At the r2SCAN+SOC level, GeWO4 (space group C2/c) shows a spin-orbit-induced spin splitting in the valence band of 0.00 meV, a linear-in-k valence-band spin-splitting parameter of 0.00 eV Å, a CB spin splitting of 0.00 meV and a spin-splitting coefficient α for conduction electrons of 0.00 eV Å. At the r2SCAN+SOC level, Tl2RbSbO4 (space group Cm, no. 8) shows a spin-orbit-induced spin splitting in the valence band of 4 meV, a linear-in-k valence-band spin-splitting parameter of 0.10 eV Å, a CB spin splitting of 7 meV and a spin-splitting coefficient α for conduction electrons of 0.16 eV Å. According to r2SCAN+SOC, C8H16CaO9P2 (space group C2/c) has a spin-orbit-induced spin splitting in the valence band of 0.00 meV, a linear-in-k valence-band spin-splitting parameter of 0.00 eV Å, a CB spin splitting of 0.00 meV and a spin-splitting coefficient α for conduction electrons of 0.00 eV Å. At the r2SCAN+SOC level, C14H8F16I2N2 (space group P-1, no. 2) shows a spin-orbit-induced spin splitting in the valence band of 0.00 meV, a linear-in-k valence-band spin-splitting parameter of 0.00 eV Å, a CB spin splitting of 0.00 meV and a spin-splitting coefficient α for conduction electrons of 0.00 eV Å. According to r2SCAN+SOC, IrAt3 (space group C2/m) has a spin-orbit-induced spin splitting in the valence band of 0.00 meV, a linear-in-k valence-band spin-splitting parameter of 0.00 eV Å, a CB spin splitting of 0.00 meV and a spin-splitting coefficient α for conduction electrons of 0.00 eV Å. At the r2SCAN+SOC level, BeMgO2 (space group Pna2_1, no. 33) shows a spin-orbit-induced spin splitting in the valence band of 0.00 meV and a CB spin splitting of 0.00 meV. According to r2SCAN+SOC, VTlCs2Se4 (space group I-42m, no. 121) has a spin-orbit-induced spin splitting in the valence band of 9 meV, a linear-in-k valence-band spin-splitting parameter of 0.11 eV Å and a CB spin splitting of 0.00 meV. At the r2SCAN+SOC level, ordered Sn0.5Ge0.5Se (space group P2_1/m, no. 11) shows a spin-orbit-induced spin splitting in the valence band of 0.00 meV, a linear-in-k valence-band spin-splitting parameter of 0.00 eV Å, a CB spin splitting of 0.00 meV and a spin-splitting coefficient α for conduction electrons of 0.00 eV Å. According to r2SCAN+SOC, NaAgSnBr6 (space group P312) has a spin-orbit-induced spin splitting in the valence band of 17 meV, a linear-in-k valence-band spin-splitting parameter of 0.21 eV Å and a CB spin splitting of 0.00 meV. At the r2SCAN+SOC level, Sc5FrS8 (space group C2/m, no. 12) shows a spin-orbit-induced spin splitting in the valence band of 0.00 meV, a linear-in-k valence-band spin-splitting parameter of 0.00 eV Å, a CB spin splitting of 0.00 meV and a spin-splitting coefficient α for conduction electrons of 0.00 eV Å. According to r2SCAN+SOC, La2SiO5 (space group C2/c, no. 15) has a spin-orbit-induced spin splitting in the valence band of 0.00 meV, a linear-in-k valence-band spin-splitting parameter of 0.00 eV Å, a CB spin splitting of 0.00 meV and a spin-splitting coefficient α for conduction electrons of 0.00 eV Å. According to r2SCAN+SOC, Li2KBN2 (space group I4/mmm, no. 139) has a spin-orbit-induced spin splitting in the valence band of 0.00 meV, a linear-in-k valence-band spin-splitting parameter of 0.00 eV Å, a CB spin splitting of 0.00 meV and a spin-splitting coefficient α for conduction electrons of 0.00 eV Å.